First-principles data

AlN (aluminum nitride), Ag dopant on an Al site (AgAl), charge -1, spin 1/2, about C3v symmetry, nucleus: Al with 4 N at 1.86 to 1.91 Å, 1.86 Å from the atom with the most spin, mean of 3 alike | r²SCAN on HSE06 geometries (remark: the isotropic part lacks core polarization) | isotropic ²⁷Al hyperfine coupling a -14.7 MHz | axial ²⁷Al hyperfine coupling b (A∥ = a + 2b) 0.35 MHz
alpha-alumina, Ge–C defect pair (GeAl–CAl), charge -1, spin 1/2, about C3 symmetry, nucleus: Al with 6 O at 1.89 to 1.94 Å, 2.95 Å from the atom with the most spin | HSE06 (remark: this charge is never the stable one; the isotropic part lacks core polarization) | isotropic ²⁷Al hyperfine coupling a -11.4 MHz | axial ²⁷Al hyperfine coupling b (A∥ = a + 2b) 1.16 MHz